Calculated properties

Formula; Space group; System; Functional; Wavenumber of the lowest-lying optical phonon at the Brillouin zone centre (negative if imaginary) [cm⁻¹]
ordered CdS₀.₄Se₀.₂Te₀.₄; No. 160; -2.25% strain along [0001], no Poisson relaxation; Stillinger-Weber (force field); 36.56
AuInSn₂; No. 164; -; PET-OMat-S (machine-learned potential); 38.57
ordered CdTe₀.₂₅Se₀.₇₅; No. 215; at the lattice parameters of Hg₄TeSe₃; PET-OMAD-S (machine-learned potential); 41.31
ordered InAs₀.₅P₀.₅; No. 115; biaxially strained by +1.2% in the (001) plane; GGA-PBEsol; 57.07